SrNiF6 [R-3]; HSE06; computed band gap 4.39 eV
CsRb3Pd2H8 [P-4], pressure: 2 GPa; LDA; computed band gap 2.94 eV